With r2SCAN, we obtain for Sc3CoC4 in Immm a mass per unit volume of 4.55 g/cm³, an energy above the lowest-energy combination of other phases of -50 meV/atom, an E<sub>coh</sub> per atom of 6.43 eV per atom and a Fermi-level density of states of 0.31 per eV per atom. With r2SCAN, we obtain for the yttrium manganese boride YMn4B4 in P2/c, No. 13 a modulus of rigidity (G) of 122 GPa and a Young's modulus E of 292 GPa.